Simulation summary

InGaZnO4 in a low-density amorphous state at 5.24 g/cm³, H on metal at an O vacancy holding two H (charge 0) / r²SCAN (remark: such values missed their lab check, which had only other elements; a learned potential made the glass; some sites include a lasting rearrangement of the glass) / mean abs(C_Q) for ²H over 18 sites 0.066 MHz / smallest absolute ²H quadrupole coupling constant C_Q among 18 sites 0.032 MHz / maximum magnitude of the ²H quadrupolar coupling constant C_Q over 18 sites 0.085 MHz / 1σ spread in the magnitude of C_Q(²H) across 18 sites 0.013 MHz / average absolute quadrupolar coupling constant C_Q of H-2, 5 sites bonded to 1 Ga and 1 Zn 0.073 MHz / average absolute quadrupolar coupling constant C_Q of H-2, 3 sites bonded to 1 In and 1 Zn 0.066 MHz
amorphous In-Ga oxide (In:Ga = 1:5), hydroxyl's H at an O vacancy holding two H (charge +2) / HSE06 on r²SCAN geometries (remark: such values missed their lab check, which had only other elements; a learned potential made the glass; some sites include a lasting rearrangement of the glass) / mean abs(C_Q) for ²H over 9 sites 0.218 MHz / smallest absolute ²H quadrupole coupling constant C_Q among 9 sites 0.166 MHz / maximum magnitude of the ²H quadrupolar coupling constant C_Q over 9 sites 0.291 MHz / 1σ spread in the magnitude of C_Q(²H) across 9 sites 0.040 MHz